PBEsol+DMFT predicts that a N(O) center in chromium tin oxide CrSnO₂ (R3̄m) (sublattice concentration 1/14) has a largest screened d-shell local moment in the paramagnetic phase of 2.937 Bohr magnetons and a max. instantaneous d moment of 3.096 Bohr magnetons.
MACE-MPA-0 (machine-learned potential) predicts that a Fe(V) center in zirconium titanium vanadium nitride Zr₂TiVN₄ (R3m) (sublattice concentration 1/4) has a ΔE_sub of 2.30 eV.
N12 predicts that a Zr(Ta) center (site 2 of 2) in strontium tantalum vanadium oxide SrTa₂V₂O₁₁ (Cm) (sublattice concentration 1/4) has a net spin magnetic moment per cell of 0.992 Bohr magnetons and a largest local magnetic moment (spin contribution) of 0.179 Bohr magnetons.
r2SCAN predicts that Sn substituting for Mn in MnFe2Si (Fm-3m) (1 in 8) (remark: doubtful: the cell isn't fully relaxed) has an electronic DOS in a window of about ±0.4 eV centered on the Fermi energy of 0.991 states/eV per atom, a spin polarisation near the Fermi level of -4.08 %, a net spin magnetic moment per cell of 39.02 Bohr magnetons and a largest local magnetic moment (spin contribution) of 2.788 Bohr magnetons.
MGGAC gives Co₆BSi₂ (P6̄2m) an electronic DOS in a window of about ±0.4 eV centered on the Fermi energy of 0.632 states/eV per atom, a spin polarisation near the Fermi level of -60.56 % and a largest local magnetic moment (spin contribution) of 1.354 Bohr magnetons.
PBEsol gives a neutral Al vacancy (next to 10 Al and 4 Cr) in CrAl2 (Cmcm) (48-atom cell, Cr-rich) a formation energy E_f of 1.19 eV.
PBEsol gives a neutral V(S) center (site 2 of 6) in ordered Cd₀.₈₇₅Hg₀.₁₂₅S₀.₇₅Te₀.₂₅ (P3m1) (48-atom host supercell, chemical potentials taken from the elemental phases) a formation energy E_f of 2.60 eV.
HSE06 gives the (110) surface of CaY2Ru (P4/mmm) (7.2 Å film) a workfunction of 3.20 eV.
r2SCAN predicts that a Si(Ga) center in gallium selenide Ga₂Se₅ (I4/m) (sublattice concentration 1/8) has an a-axis length of 7.483 Å, a unit-cell edge length c of 6.390 Å, an average distance from the dopant site to its 4 nearest neighbors of 2.305 Å and a volumetric strain based on volume per atom of 0.843 %.
r2SCAN predicts that the (100) surface plane of yttrium scandium zirconium antimonide YSc₂ZrSb₂ (I4mm) (4.2 Å slab) has a surface energy γ of 1.25 J/m2.
r2SCAN predicts that the Ti-Nb-Zn compound Ti₂NbZn₃ (P4/mmm) has an electronic DOS in a window of about ±0.4 eV centered on the Fermi energy of 0.794 states/eV per atom.
r2SCAN predicts that Br substituting for S (next to 1 Cd and 3 Hg) in MgCdHg6S8 (P-42m) (1 in 16) has a ΔE_sub of 0.03 eV.
r2SCAN+D3(BJ)-ATM gives the (101) surface plane of scandium bismuth oxide Sc₂BiO₂ (I4/mmm) (10.5 Å slab) a workfunction of 2.57 eV.
r2SCAN gives a neutral V(Rh) center in Zr-Rh-Al compound ZrRhAl₅ (P4/mmm) (28-atom supercell) an electronic DOS in a window of about ±0.4 eV centered on the Fermi energy of 0.310 states/eV per atom.
PBEsol predicts that CaP2 (P21/m) (remark: doubtful: the cells may differ in a second way, such as a distortion that only some of them made, so their differences needn't come from the stated change) has a G_VRH of 26.27 GPa and a Hill-averaged Young's modulus of 68.12 GPa.
r2SCAN predicts that a Pd(Ir) center in D019 MoIr₃ (sublattice concentration 1/18) has an a-axis length of 5.505 Å, a unit-cell edge length c of 4.393 Å, an average distance from the dopant site to its 12 nearest neighbors of 2.746 Å and a volumetric strain based on volume per atom of 0.170 %.